clean (110) surface of InP, surface In atom (bonded to 3 P, and to Cl of the adsorbate; 0.3 Å below the adsorbate-free surface's top heavy atom) beside the adsorbed product of the step TiCl4 → TiCl3* + Cl*, surface concentration Γ = 0.68 nm⁻²; HSE06 ΔSCF on r2SCAN+rVV10 geometries (remark: its lab check passed, but had no case like this; its calibration, in a metal, may not carry over; the product may have lower forms); In 3d5/2 binding energy (referenced to the vacuum level of the adsorbate-free surface, calibrated to one measured line): 449.27 eV